Calculated properties

We ran r2SCAN with HSE06 band edges on the hydrogen interstitial (H_i) in hexagonal gallium(III) sulfide (growth conditions giving the lowest defect formation energy) and found that its formation energy with Fermi level at valence band top (charge +1) is -0.35 eV and its formation energy with Fermi level at valence band top (charge -1) is 3.71 eV.
When chlorine substituting for oxygen (ClO) in monoclinic Ta2O3(TeO3)2 in P2_1/c (at (0.28, 0.07, 0.91), Wyckoff 4e, for the growth condition that minimizes the defect's E_f) is calculated with r2SCAN with HSE06 band edges (remark: further charges may be stable), the formation energy with Fermi level at valence band top (charge +1) is -1.96 eV and the formation energy with Fermi level at valence band top (charge -1) is 5.58 eV.